How well do first-principles methods describe UPd2Si2 (I4/mmm)?

### Band gap
| source | value | notes |
|---|---|---|
| expt. | 0 eV | ThCr2Si2 type, a metal, no gap |
| DFT-PBE | 0.00 eV | calculated |
| DFT (LDA) | 0.00 eV | calculated |
| rVV10 | 0.00 eV | calculated |
| r²SCAN-L | 0.00 eV | calculated |
| DFT-HSE06 | 0.00 eV | calculated |
| mBEEF | 0.00 eV | calculated |
| PBEsol+SOC | 0.00 eV | calculated |
| optB88-vdW+SOC | 0.00 eV | calculated |
| HISS | 0.00 eV | calculated |
| AM05+SOC | 0.00 eV | calculated |
| LDA (VWN) | 0.00 eV | calculated |
| DFT-r2SCAN | 0.00 eV | calculated |
| LDA+SOC | 0.00 eV | calculated |
| DFT-PBEsol | 0.00 eV | calculated |